First-principles data

When monoclinic Ni7PtAl4 (No. 6) is calculated with r2SCAN, the density is 8.444 g/cc, the avg. NN distance rNN is 2.409 Å, the lattice constant a is 5.025 Å, the lattice parameter b is 3.778 Å, the lattice constant c is 7.395 Å and the ∠(a, c) of the conventional cell is 90.65 deg. When a (100) slab of orthorhombic Ba2CdBi2 (No. 36) (10.0 Å slab) is calculated with r2SCAN, the ionization energy is 3.62 eV. When Hf_Lu in cubic Lu4NiGa12 (No. 229) (substitution level 1/8) is calculated with PBEsol (remark: doubtful), the energy of substitution is 0.85 eV. We ran r2SCAN on the (110) surface of CrNi5Zn4 (P4/mmm) (5.5 Å film) (remark: doubtful: the cells may be in different spin or electronic states, so their differences needn't come from the stated change) and found that its E_vac − EF is 4.58 eV. When a neutral O vacancy (site 4 of 10) in Li6CuB4O10 (P1) (42-atom cell) is calculated with DSH, the theoretical energy separation between the highest filled and lowest empty states is 4.580 eV, the net spin magnetization integrated over the cell is 0.000 Bohr magnetons and the largest on-site spin moment is 0.688 Bohr magnetons. We ran PBEsol+DMFT on Zn_Mn (6-fold site) in monoclinic FeMn2S4 (No. 8) (substitution level 1/8) and found that its largest long-lived d-shell local moment in the paramagnetic state is 3.893 Bohr magnetons and its maximum instantaneous local moment of a d shell is 4.019 Bohr magnetons. When V_Zn⁰ in hexagonal Ba4Rh2AuZn (No. 187) (supercell size: 32 atoms, reference: pure elements) is calculated with HSE06 (remark: doubtful: it includes the strain energy of another functional's geometry), the formation energy is 0.92 eV. We ran LDA on TeSe (P212121) (remark: doubtful) and found that its average DOS within approximately ±0.4 eV of the Fermi level is 0.410 states/eV per atom. When K2TeI2Br2 (Fmmm) is calculated with PBEsol+D3, the transverse elastic wave velocity in the polycrystal is 1.288 km/s and the Debye temperature from elastic constants is 128.6 K. When the (11-20) surface of GaAl5 (P-6m2) (8.5 Å film) is calculated with r2SCAN, the E_vac − EF is 4.05 eV. When Sb_In⁰ (next to 4 Sb) in monoclinic ordered In0.6Ga0.4P0.4Sb0.6 (No. 8) (supercell size: 30 atoms, reference: pure elements) is calculated with r2SCAN, the formation energy is 1.59 eV. We ran r2SCAN on a (001) slab of tetragonal AgCu4 (No. 129) (17.1 Å slab) (remark: doubtful: this method may have relaxed the cell to another structure than the given one) and found that its specific surface energy is 0.98 J/m2. We ran HSE06 on Zn2SeTe (Pmm2) and found that its theoretical maximum bandgap in the neighbourhood of the Fermi energy is 1.766 eV and its theoretical energy separation between the highest filled and lowest empty states is 1.766 eV. When ZnSe0.5Te0.5 (alloy, F-43m) is measured, the band gap is 2.3 eV. We ran BEEF-vdW on Na_Sr in trigonal SrCaGe (No. 157) (substitution level 1/9) and found that its theoretical energy separation between the highest filled and lowest empty states is 0.000 eV. When a (010) slab of orthorhombic Fe2Pt3 (No. 43) (12.9 Å slab) is calculated with MS-PBEl (remark: doubtful: the cells may differ in a second way, such as a distortion that only some of them made, so their differences needn't come from the stated change), the magnetization M is 1.49 μB/atom. We ran optPBE-vdW on a (010) slab of monoclinic Rb2ZrCl4Br2 (No. 12) (14.5 Å slab) and found that its conduction band minimum below the vacuum level is 3.84 eV. We ran HSE06 on Mn_Zn⁰ in cubic ZrMnZn4 (No. 216) (supercell size: 24 atoms, reference: pure elements) (remark: doubtful: it includes the strain energy of another functional's geometry) and found that its formation energy is -0.09 eV. When Ca2Cu2Si (C2/c) is calculated with HISS, the theoretical band gap is 0.00 eV. When a (100) slab of tetragonal iridium monoboride (No. 129) (17.1 Å slab) is calculated with PBEsol, the specific surface energy is 2.63 J/m2. We ran r2SCAN+D3(BJ) on monoclinic MoReS4 (No. 12) and found that its lattice constant a is 11.31 Å, its lattice parameter b is 6.491 Å, its lattice constant c is 6.340 Å, its density is 6.157 g/cc, its avg. NN distance rNN is 2.350 Å and its ∠(a, c) of the conventional cell is 108.0 deg. We ran r2SCAN on tetragonal SrZnRhSn2 (No. 129) (remark: doubtful) and found that its average DOS within approximately ±0.2 eV of the Fermi level is 0.442 states/eV per atom. We ran PBEsol on Zn_Ag (site 6 of 7) in monoclinic Pd5Ag7Sn3Sb (No. 6) (substitution level 1/14) and found that its average DOS within approximately ±0.4 eV of the Fermi level is 0.377 states/eV per atom. We ran PBEsol on a (110) slab of tetragonal Pb4CdS5 (No. 79) (19.4 Å slab) and found that its conduction band minimum below the vacuum level is 3.36 eV. When Zr4C3P (R-3m) is calculated with r2SCAN, the V/N is 14.4 Å^3/atom.